DFT results

RPBE on r2SCAN geometries predicts that a beryllium atom occupying a tantalum lattice site (Be_Ta) in hexagonal TaN (tantalum nitride) (P-62m, #189) (the lowest of the inequivalent sites, rich limits set by the pure elements or spontaneous vacancies, ignoring other compounds) (remark: not checked against measurements; may not be converged with the cell's size) has a solution energy of Be under Ta-rich conditions, relative to bulk Be of 1.79 eV and a solution energy of Be under N-rich conditions, relative to bulk Be of -0.18 eV.
PBEsol on r2SCAN geometries predicts that In on Si's site in Pd2Si (P-62m) (the lowest of the inequivalent sites, rich limits set by the pure elements or spontaneous vacancies, ignoring other compounds) (remark: not checked against measurements) has a solution energy of In under Pd-rich conditions, relative to bulk In of -1.45 eV and a solution energy of In under Si-rich conditions, relative to bulk In of 0.85 eV.